Computed values

r²SCAN+rVV10 run on InGaZnO4 (amorphous, bare surface), surface O atom (bonded to Ga, and to Si of the adsorbate; 0.4 Å above the adsorbate-free surface's top heavy atom) beside reacted trisilylamine (split into H8NSi3 (on O and Zn) and H (on Ga)), coverage 0.86 per nm² (remark: one small patch, and a learned potential made the glass; other products may be lower) finished: bond length O-Ga = 1.82 Å, bond length O-Si (to the adsorbate) = 1.59 Å